## trigonal InAlN2 (space group P3m1), +1% biaxial strain parallel to (0001)
PBE+D3(BJ) results
effective mass of electrons: 0.15 m_e

## monoclinic Au3Ag2In2Sb3 (space group Pm)
SevenNet-l3i5 (machine-learned potential) results
remark: doubtful: it relaxed to a cell whose proportions differ from the given one's by over 8%
minimum optical phonon frequency ω_min at the Γ point (imaginary modes negative): -25.55 cm⁻¹

## cubic NbIr3 (space group Pm-3m)
PBE results
ΔEf: -0.61 eV per atom

## rhombohedral HfZr2Nb2N5 (space group R3m), +1% [0001] uniaxial strain
PBE results
calculated band gap: 0.00 eV

## delafossite copper(I) aluminate (space group R-3m)
MACE-MPA-0 (machine-learned potential) results
ΔEf: -2.21 eV per atom

## tetragonal SrCo2As2 (space group I4/mmm)
PBE results
total magnetic moment per atom: 0.18 Bohr magnetons per atom

## L12 PtCu3
PBE results
volume per atom: 12.9 Å3/atom

## tetragonal BaCaTi2O6 (space group P4/mmm)
CHGNet 0.3.0 (machine-learned potential) results
volume per atom: 12.4 Å3/atom